{"compound": "Ge(100)-(2×1):Cl with one Cl on each dimer atom", "system": "etch step (*Ge)GeCl3 + Br(g) → *Ge• + GeBrCl3(g) (Br• breaking the last Ge-Ge back bond; once the site has reacted with 2 Cl2), 1.28 nm² cell", "method": "r2SCAN+rVV10", "remark": "includes the strain of a crowded layer", "zero-point vibrational energy correction to the barrier from the adsorbed state [eV]": -0.01}
{"compound": "a-HfO2 surface, F surface density 6.7 nm⁻²", "system": "ligand transfer F* + SiCl3(CH3) → Cl* + SiFCl2(CH3), which hands Cl to a top Hf atom (originally bonded to 5 F and 1 O), 1.19 nm² cell", "method": "r2SCAN+rVV10", "remark": "one patch of a glass that a learned potential made; the surface is metastable, as it has a lower form", "zero-point vibrational energy correction to the barrier from the adsorbed state [eV]": 0.00, "ZPVE correction to the saddle-point energy relative to isolated reactants [eV]": 0.02, "change in zero-point energy on adsorption, before reaction [eV]": 0.02, "difference in zero-point vibrational energy between the separated products and the separated reactants [eV]": 0.01}
{"compound": "(11-20)-oriented α-AlF3", "system": "ligand transfer F* + SiCl2(CH3)2 → Cl* + SiFCl(CH3)2, which hands Cl to a top Al atom (originally bonded to 5 F), 1.39 nm² cell", "method": "r2SCAN+rVV10", "zero-point vibrational energy correction to the barrier from the adsorbed state [eV]": 0.00, "ZPVE correction to the saddle-point energy relative to isolated reactants [eV]": 0.04, "change in zero-point energy on adsorption, before reaction [eV]": 0.03, "difference in zero-point vibrational energy between the separated products and the separated reactants [eV]": 0.00}
{"compound": "GaAs(110) with OH on every surface Ga and H on every surface As, one per atom", "system": "reaction O-H* + Hf(NMe2)4 → O-Hf(NMe2)3* + HNMe2 (first ligand exchange), 1.35 nm² cell", "method": "r2SCAN+rVV10", "remark": "a more strongly bound state lies off this path", "zero-point correction to Ea from the adsorbed state [eV]": -0.06, "zero-point vibrational contribution to ΔE_ads in the pre-reaction state [eV]": 0.02}
{"compound": "adsorbate-free Al(111)", "system": "reaction C5H5* + H* → CpH (ligand's removal by adsorbed hydrogen; following CpH → C5H5* + H*), 1.10 nm² cell", "method": "r2SCAN+rVV10", "zero-point energy correction to the activation energy [eV]": -0.05, "zero-point vibrational energy (ZPVE) correction to the reaction energy for forming the separated products [eV]": 0.12}
{"compound": "otherwise H-covered Al0.5Ga0.5N(0001)", "system": "reaction NH3(g) + CH3* → NH2* + CH4(g) (exchange with a surface group; the molecule's H atom bonds to the surface group's C atom, and the rest of the molecule stays on the surface) at a surface Ga atom, H on three top atoms in four, a neighbouring Ga bears H, 1.02 nm² cell", "method": "r2SCAN+rVV10", "remark": "one random arrangement of the alloy", "ΔE_ZPE for the forward barrier from the adsorbed state [eV]": -0.17, "change in zero-point energy from the separated reactants to the transition state [eV]": -0.03, "ΔZPE_ads (pre-reaction state) [eV]": 0.14, "vibrational zero-point energy of the separated products relative to the separated reactants [eV]": 0.05}
{"compound": "otherwise clean (10-10)-oriented InN surface", "system": "reaction SiH3* → SiH2* + H* (decomposition of an adsorbed fragment; the group's H moves to a surface N atom that is two bonds from its site, and its Si atom bonds to a surface In atom that is three or more bonds from its site) at two bonded surface atoms (In-H and N-SiH3), 1.61 nm² cell", "method": "r2SCAN+rVV10", "zero-point energy correction to the activation energy [eV]": -0.12}
{"compound": "GaF3(01-12) with one added GaF3 unit", "system": "ligand transfer F* + HCl → Cl* + HF, which hands Cl to the added Ga atom (originally bonded to 6 F), 2.01 nm² cell", "method": "r2SCAN+rVV10", "remark": "the saddle may be that of another motion", "zero-point vibrational energy correction to the barrier from the adsorbed state [eV]": 0.00, "ZPVE correction to the saddle-point energy relative to isolated reactants [eV]": 0.05}
{"compound": "HfF4(-111) facet", "system": "ligand transfer F* + SiCl2(CH3)2 → Cl* + SiFCl(CH3)2, which hands Cl to a top Hf atom (originally bonded to 6 F), 1.78 nm² cell", "method": "r2SCAN+rVV10", "zero-point vibrational energy correction to the barrier from the adsorbed state [eV]": 0.00, "ZPVE correction to the saddle-point energy relative to isolated reactants [eV]": 0.04, "change in zero-point energy on adsorption, before reaction [eV]": 0.04, "difference in zero-point vibrational energy between the separated products and the separated reactants [eV]": 0.01}
{"compound": "(001)-oriented Si with an otherwise H-saturated 2×1 surface reconstruction", "system": "reaction Ge2H5* + H* → GeH2* + GeH4(g) (elimination from an adsorbed fragment; the group's GeH3 leaves with the other site's H, and its Ge atom bonds to that site) at the two atoms of one dimer (Si-Ge2H5 and Si-H), 2.36 nm² cell", "method": "r2SCAN+rVV10", "remark": "the saddle covers only part of the step", "ZPE correction to the activation barrier [eV]": -0.11}
{"compound": "silanol-terminated SiO2(101) in the α-cristobalite structure, αOH = 4.9 OH/nm² (single silanols only)", "system": "reaction O-SbCl2* + Se(SiMe3)2 → O-SbCl(Se(SiMe3))* + SiMe3Cl (ligand swap with a co-reactant; following O-H* + SbCl3 → O-SbCl2* + HCl; the grafted Sb is bonded to one O of the surface), 1.63 nm² cell", "method": "r2SCAN+rVV10", "zero-point correction to Ea from the adsorbed state [eV]": 0.01, "ΔE_ZPE of the TS with respect to the separated reactants [eV]": 0.01, "zero-point vibrational contribution to ΔE_ads in the pre-reaction state [eV]": 0.01, "zero-point vibrational contribution to the energy of reaction, from isolated reactants to isolated products [eV]": -0.02}